Calculated properties

DFT (PBEsol) predicts that a cluster of 6 Ru atoms on the bare GaN(101̄0) surface (best structure from the search, no reaction with the substrate) (remark: the same calculation in r2SCAN+rVV10 missed its lab check; the intact adatom is only metastable; a larger cell may hold a lower, longer shape; the flat form isn't level) has a binding energy per atom against isolated adatoms (positive if bound) of 1.99 eV.

LAK on r²SCAN geometries gives P63mc 4H-SiC with 1.56% substitution of Si by Tl (7.6×10²⁰ cm⁻³) (charge-neutral periodic doping, hexagonal site bonded to 4 carbon atoms, cell fixed to the undoped r2SCAN lattice, dopant site symmetry 3m, no spin-orbit interaction) (remark: not checked against measurements; another form is close in energy, and other methods may prefer it) a shift of the conduction band edge on doping (aligned at the host's cores) of 0.058 eV, a spectral weight kept by the conduction band edge of 97 %, a share of the conduction band edge on Tl of 0.8 % and a spin splitting of the conduction band edge (minority minus majority) of 0.004 eV.

HSE06 on r²SCAN geometries predicts that an O atom (bonded to 4 In; 2.93 Å from the defect) at an O vacancy holding one H (charge +1; as H on metal; the missing O was bonded to 2 In and 1 Ga; nearest metals Ga at 1.9 Å, In at 2.1 Å, In at 2.7 Å, In at 3.3 Å and In at 3.5 Å) in non-crystalline In-Ga oxide of metal composition In:Ga = 2:1 (remark: such values missed their lab check; a learned potential made the glass) has a quadrupole coupling C_Q of ¹⁷O of 2.07 MHz.

r²SCAN on r²SCAN+rVV10 geometries gives an isolated slab with 6 metal-atom layers built from bulk P42/nmc Hf₀.₅Zr₀.₅O₂ in the (101) orientation ((hkl) relative to a 3.6 Å × 3.6 Å × 5.2 Å cell, planes alternately Hf and Zr, adsorbate-free, 2 Sc on Hf sites with 1 V_O per 45 Å² cell, dopants in the first cation layer) (remark: the same calculation in r2SCAN+rVV10 missed its lab check; the doped film is only metastable; the doped film is only metastable with the dopants in the middle; includes a rearrangement of a face with the dopants in the middle) a segregation energy from the film's middle (negative if favorable) of -0.492 eV per Sc.

ωB97X-D3(BJ) predicts that the gas-phase oxidative addition Rh(C₂H₄)₂(acac) + H₂O -> RhH(C₂H₄)₂(acac)(OH) (acac = acetylacetonate) (acac: acetylacetonate) has a Rh-H Mayer bond order (new bond in the product) of 0.72.

RPBE//r²SCAN+rVV10 predicts that the ligand transfer F* + SOCl2 → Cl* + SOFCl, which hands Cl to the added Zr atom (originally bonded to 6 F) on β-ZrF4(100) with one added ZrF4 unit (1.54 nm² cell) (remark: not checked against measurements) has an adsorption energy before reaction (negative if bound) of 0.51 eV, a reaction energy (from the separated reactants to the separated products) of 0.39 eV, a reaction energy (from the separated reactants to the adsorbed products, before desorption) of 0.69 eV and a desorption energy of the gaseous product of -0.30 eV.

r²SCAN on r²SCAN+rVV10 geometries gives substitutionally doped 2H-WSe₂ (P63/mmc, F on Se, site fraction 6.25%, N_F = 2.0×10²¹ cm⁻³) (bulk layered crystal, periodic neutral dopants, undoped r2SCAN+rVV10 lattice, site symmetry m, no SOC) (remark: not checked against measurements; another form is close in energy, and other methods may prefer it) a shift on doping of the fourth-lowest level into which the conduction band edge splits (majority spin) of 0.269 eV and a spectral weight of the fourth-lowest level into which the conduction band edge splits (majority spin) of 13 %.

RPBE//rev-vdW-DF2 gives the reaction Al(CH3CH(CH2)CH3)3* → Al(CH3CH(CH2)CH3)2* + CH3CH(CH2)CH3* on Al-terminated θ-CuAl2(001) precovered with 5.5 I per nm² (surface cell area 1.83 nm²) (remark: the surface itself rearranges; the layer rearranges into a higher form than its reference, and a lower one may exist; the search may have missed a lower arrangement of the layer; only an estimate, as no saddle converged) an energy of the transition state relative to the gas-phase reactant of 2.10 eV.

LAK on r²SCAN geometries predicts that an O atom (neighbours Ga at 1.82 Å (which has 4 O), In at 2.08 Å (5 O), In at 2.11 Å (4 O); 2.57 Å from the defect) at an O vacancy (charge 0; the missing O was bonded to 2 In and 1 Ga; nearest metals In at 1.3 Å, In at 1.9 Å, Ga at 2.6 Å, Zn at 3.1 Å and In at 3.9 Å) in amorphous oxide with a metal composition of In:Ga:Zn = 4:1:1 (remark: such values missed their lab check; a learned potential made the glass) has a quadrupole coupling C_Q of ¹⁷O of 5.44 MHz and a field-gradient asymmetry η of 0.17.

ωB97M-V//r²SCAN+rVV10 predicts that PH₃ adsorbed on a β-Si₃N₄(101̄0) surface terminated with 4.5 NH₂ nm⁻² and 4.5 NH nm⁻² (molecularly adsorbed at 0.76 per nm²) (remark: not checked against measurements) has an adsorption energy (negative if bound) of -0.34 eV.

LAK on r²SCAN geometries predicts that a metal with a share of the trapped electrons at an O vacancy holding one H (charge -1; with two electrons trapped on metals) in amorphous In-Ga-Zn oxide (In:Ga:Zn = 2:1:1) (remark: such values missed their lab check, which had only other elements; a learned potential made the glass; most sites may ionize in a larger cell; some sites aren't minima in HSE06; some sites include a lasting rearrangement of the glass; most sites are probably less stable than at charge +1) has a size of the quadrupole coupling C_Q of ¹¹⁵In (mean over 33 sites where that is In) of 270 MHz, a size of the quadrupole coupling C_Q of ¹¹⁵In (lowest of 33 sites where that is In) of 169 MHz, a size of the quadrupole coupling C_Q of ¹¹⁵In (highest of 33 sites where that is In) of 378 MHz, a scatter (1σ) of the size of the quadrupole coupling C_Q of ¹¹⁵In (over 33 sites where that is In) of 61 MHz, a size of the quadrupole coupling C_Q of ¹¹⁵In (mean over the 8 sites where it's bonded to 3 O) of 256 MHz and a size of the quadrupole coupling C_Q of ¹¹⁵In (mean over the 14 sites where it's bonded to 4 O) of 286 MHz.

r²SCAN+rVV10 on r²SCAN geometries predicts that an extra Y atom in methyl-doped organosilicate glass (SiCOH) at one CH3 to three Si (charge state +1, EF at midgap, averaged over the lowest-energy site of each cell) (remark: not checked against measurements; the glass is a bond-switching model) has a solution energy (against bulk Y) of -1.08 eV and a solution energy (against a free Y atom) of -5.41 eV.

RPBE//rev-vdW-DF2 predicts that the reaction RuCp2* → Ru(cyclo[CCHCHCHCH])(Cp)* + H* on Ru(10-15) precovered with 8.9 O per nm² (surface cell area 1.69 nm²) (remark: the layer has a lower arrangement that the search missed; the layer rearranges into a higher form than its reference, and a lower one may exist; the search may have missed a lower arrangement of the layer; it binds differently on the clean surface) has an energy of the transition state less that on the clean surface, both relative to the gas of 2.78 eV.

PBEsol on r²SCAN geometries gives Zn in an interstitial position in TiSi₂ (space group Cmcm, #63) (remark: not checked against measurements) a solution energy (against bulk Zn) of 3.64 eV.

RPBE//rev-vdW-DF2 gives atomic H adsorbed on Ir(111) precovered with 1.2 (Cp) per nm² (1.61 nm² cell) (remark: the same calculation in rev-vdW-DF2 missed its lab check on clean surfaces; the clean surface's cell may differ in width) a change in adsorption energy from the clean surface (positive if weaker) of 0.02 eV.

binary-encounter-Bethe (BEB) theory on G0W0 levels//ωB97X-D3(BJ) predicts that gaseous In(NH2) (name: amidoindium) (remark: this method missed its lab check) has a peak total electron-impact ionization cross section of 7.84 Å².

HSE06 on r²SCAN geometries predicts that an O atom (bonded to 4 In; 3.67 Å from the defect) at interstitial H (charge +1; as a hydroxyl; nearest metals Ga at 2.3 Å, Zn at 2.5 Å, Ga at 2.7 Å, In at 2.7 Å and Ga at 3.0 Å) in amorphous oxide with a metal composition of In:Ga:Zn = 3:2:1 (remark: such values missed their lab check; a learned potential made the glass) has a quadrupole coupling C_Q of ¹⁷O of 4.29 MHz.

r²SCAN+rVV10 predicts that a Mg monomer at a close-packed step on Nb(110) (remark: the program warned about an electronic state; the slab's magnetism may be an artefact) has an energy at the step's foot relative to the terrace of -0.562 eV.

r²SCAN+rVV10 gives rs-GaN with 12.5 cation% Li and 12.5 cation% P (unstressed, disorder represented by a single Ga₃₆Li₆P₆N₄₈ quasirandom cell) an effective coordination number of N of 4.9 and a mean bond length of N of 2.018 Å.

rev-vdW-DF2 gives the band of the O-H stretch of weakly hydrogen-bonded OH bonded to three La (the higher in wavenumber of 2 such; 2 modes per cell) at the reacting site before the step O-H* + MoO2Cl2 → O-MoO2Cl* + HCl on hydroxylated h-La₂O₃(0001) slab carrying 10.0 OH groups per nm² (cell area 1.2 nm²) (remark: not checked against measurements; one of several forms of this termination) an infrared intensity (per cell, field normal to the surface) of 10 km/mol.

rev-vdW-DF2 predicts that SiH2CH3 adsorbed on Si-terminated tetragonal WSi2(112) precovered with 12.9 O per nm² (1.24 nm² cell) (remark: this method missed its lab check on clean surfaces; the surface itself rearranges; an adsorbed state may be short-lived; may include a further rebuilding of the surface) has a change in adsorption energy from the clean surface (positive if weaker) of 0.61 eV.

r²SCAN+rVV10 predicts that a C atom (in C4H10AlO; bonded to 3 H and C; one of 2 alike) of the adsorbed product of the step O-H* + AlMe2(OiPr) → O-AlMe(OiPr)* + CH4 on hydroxylated monoclinic HfO2(-111), with 2.3 terminal OH, 2.3 bridging OH and 2.3 H2O per nm² (coverage 0.76 per nm²) (remark: the product may have lower forms) has a bond length C-H of 1.09 Å, a bond length C-C of 1.52 Å and a height above the adsorbate-free surface's top heavy atom of 1.6 Å.

transition-state theory on r²SCAN+rVV10 predicts that the reaction O-Ti(OiPr)3* + H2O → O-Ti(OH)(OiPr)2* + iPrOH (co-reactant's ligand exchange; following O-H* + Ti(OiPr)4 → O-Ti(OiPr)3* + iPrOH; the grafted Ti is bonded to two O of the surface) on hydroxylated m-ZrO₂(1̄11) slab carrying 4.5 bridging OH groups per square nanometre (1.33 nm² supercell) (remark: this method missed its lab check on barriers; the products lie above the transition state) has a log10 of the rate constant of crossing the barrier in s⁻¹ (from the adsorbed state, 300 °C) of 6.0 and a log10 of the rate constant of crossing the barrier in s⁻¹ (from the adsorbed state, 400 °C) of 6.8.

LAK on r²SCAN geometries predicts that an O atom (bonded to 1 Ga and 3 Zn at 1.88 to 2.34 Å) in amorphous Ga-Zn oxide (Ga:Zn = 1:5) (defect-free, quenched sample 4) (remark: such values missed their lab check; a learned potential made the glass; the sign means little, as η is near 1) has a quadrupole coupling C_Q of ¹⁷O of 3.10 MHz.

r2SCAN meta-GGA predicts that an O atom (bonded to 3 Ga; 3.60 Å from the defect) at an O vacancy (charge 0; the missing O was bonded to 3 Ga; nearest metals Ga at 1.3 Å, Ga at 1.4 Å, Ga at 3.0 Å, Ga at 3.2 Å and Ga at 3.5 Å) in non-crystalline Ga-Zn oxide of metal composition Ga:Zn = 5:1 (remark: not checked against measurements; a learned potential made the glass; includes a lasting rearrangement of the glass; with the core hole its sign may differ) has an initial-state O 1s binding-energy shift (relative to its element's mean in the defect-free film) of 0.13 eV and an initial-state O 1s binding-energy shift (relative to the same atom without the defect) of -0.10 eV.

r²SCAN with HSE06 band edges predicts that In substituting for Ga in ordered Ga₀.₂₅Al₀.₇₅P (space group P4̄3m, #215) (alloy with ordered site occupancies, growth conditions best suited to forming the defect, μ_In − μ_In(elemental) = 0 eV, μ_Ga − μ_Ga(elemental) = -0.29 eV) (remark: not checked against measurements) has a formation energy with Fermi level at valence band top (charge 0) of 0.09 eV and a formation energy with Fermi level in mid gap of 0.09 eV.

r²SCAN+rVV10 gives layered hexagonal (held flat) ZnO with Li on 4.17% of the cation sites and Sc on 4.17% of the cation sites (stress-free, one quasi-random Zn44Li2Sc2O48 cell) (remark: the same calculation in HSE06 missed its lab check) a calculated band gap (counting any defect levels) of 1.47 eV.

LAK with a full core hole on r²SCAN geometries predicts that an O atom (neighbours Zn at 1.93 Å (which has 5 O), In at 2.12 Å (5 O), In at 2.14 Å (6 O), In at 2.36 Å (6 O)) in amorphous In-Ga-Zn oxide (In:Ga:Zn = 3:1:2) (defect-free, quenched sample 7, 1 eV broadening, energy scale calibrated to ZnO's measured peak) (remark: not checked against measurements; a learned potential made the glass) has a peak cross-section of the O K-edge absorption (1st of 3 peaks) of 0.99 Mb, a peak cross-section of the O K-edge absorption (2nd of 3 peaks) of 0.66 Mb and a peak cross-section of the O K-edge absorption (3rd of 3 peaks) of 0.81 Mb.

harmonic transition-state theory on optB88-vdW//rev-vdW-DF2 predicts that the reaction Rh(CH2CHCH2)3* → Rh(CH2CHCH2)2* + CH2CHCH2* on Rh(111) precovered with 3.8 I per nm² (1.57 nm² cell) (remark: the same calculation in rev-vdW-DF2 missed its lab check on clean surfaces' barriers; only an estimate, as no saddle converged) has a log10 of the forward rate constant in s⁻¹ (200 °C) of 11.4, a log10 of the forward rate constant in s⁻¹ (300 °C) of 11.6, a log10 of the forward rate constant in s⁻¹ (400 °C) of 11.8 and a log10 of the backward rate constant in s⁻¹ (300 °C, per site at unit coverages) of -4.5.

HSE06 hybrid DFT predicts that Ga substituting for Al adjacent to Mg substituting for Al in α-Al₂O₃ (charge +2, spin 3/2, about C1 symmetry, nucleus: O with 3 Al at 1.90 to 1.99 Å, 2.69 Å from the atom with the most spin, the higher in isotropic coupling's size of 2 such) has a principal ¹⁷O hyperfine value (smallest in size) of 21.0 MHz, a principal ¹⁷O hyperfine value (middle in size) of 23.3 MHz, a principal ¹⁷O hyperfine value (largest in size) of -99.1 MHz and a core-polarization part of the isotropic ¹⁷O hyperfine coupling of 34.9 MHz.

r²SCAN on r²SCAN+rVV10 geometries gives the reaction B-N + CH3OH → B-OCH3 + H-N of one molecule with one B-N bond in amorphous SiBCN with 8% H (modelled as Si28B24N54C8H10) (at one 1.46 Å bond picked for a low transition state, with the attacked B bonded to 2 N and 1 C, and the leaving N to 1 B and 2 Si at angles of 109° and 114° to the bond) (remark: not checked against measurements; the glass is a bond-switching model; this glass's gap and easiest reactions may be those of defects) an energy of the molecule beside the bond before it reacts (relative to the free gas and the empty glass) of -0.27 eV.

HSE06 hybrid DFT gives oxygen vacancy near the interface of germanium (001) with HfO₂ (0.2 Å into the amorphous HfO2 from interface 2, the lower (001) face of Ge against HfO2, at a site bonded to 2 Ge + 1 Hf) (remark: one site in one model) a net spin moment (charge state -2) of 0.00 μB and a shortest distance across the vacancy, Ge-Hf (charge state -2) of 3.68 Å.